Within r2SCAN, an In atom (bonded to 4 O; 2.71 Å from the defect) at interstitial H (charge -1; as a hydroxyl; nearest metals Zn at 2.5 Å, In at 2.7 Å, In at 2.7 Å, Ga at 2.9 Å and Ga at 3.6 Å) in a-InGaZnO4 (low density, 4.75 g/cc) (remark: such values missed their lab check, which had only other elements; a learned potential made the glass; it may ionize in a larger cell; metals trap two of the electrons, and in HSE06 such forms are almost never as stable as charge +1) is found to have a QCC C_Q for In-115 of -265 MHz and an EFG tensor asymmetry of 0.54.